According to LDA (VWN), Ni2Co3Pd [P-6m2] has a total magnetic moment per atom of 1.13 μ_B/atom.
According to DFT-HSE06, PrInSe2 [Amm2] has a total magnetic moment per atom of 0.50 μ_B/atom.
According to optB86b-vdW, Pt7Ni2 [P-31m] has a total magnetic moment per atom of 0.36 μ_B/atom.
According to rVV10, VWS3Se [P3m1] has a total magnetic moment per atom of 0.15 μ_B/atom.
According to optB88-vdW, Ca2Pd2CoNiP4 [C222] has a total magnetic moment per atom of 0.10 μ_B/atom.
According to vdW-DF-cx, MnO [Cmc21] has a total magnetic moment per atom of 0.00 μ_B/atom.
According to DFT-PBEsol, Co2PtNiAl2 [P4mm] has a total magnetic moment per atom of 0.23 μ_B/atom.
At the LDA (VWN) level, VIrSb [F-43m] (at 2.5 GPa) shows a total magnetic moment per atom of 0.33 μ_B/atom.